First-principles data

ωB97X-D3(BJ) gives gaseous OsMe4⁻ (doublet, anion of: tetramethylosmium) a Hirshfeld charge on Os of 0.15 e, a least positive Hirshfeld group charge among the methyl ligands of -0.36 e, a most positive Hirshfeld ligand charge q(CH3) of -0.22 e, an unpaired spin population on osmium from Hirshfeld analysis of 0.81, a lowest Hirshfeld ligand spin population ρ_s(CH3) of 0.02 and a highest spin population of a single coordinated methyl group from Hirshfeld analysis of 0.08.

ωB97X-D3(BJ) predicts that gaseous OsF6 (name: osmium hexafluoride) has a Hirshfeld charge on Os of 0.88 e, a Hirshfeld charge per F atom of -0.14 e, an unpaired spin population on osmium from Hirshfeld analysis of 1.37 and a Hirshfeld ρ_s per F atom of 0.10.

ωB97X-D3(BJ) predicts that gaseous OsF6⁻ (quartet, anion of: osmium hexafluoride) has a Hirshfeld charge on Os of 0.64 e, a Hirshfeld charge per F atom of -0.27 e, an unpaired spin population on osmium from Hirshfeld analysis of 2.23 and a Hirshfeld ρ_s per F atom of 0.13.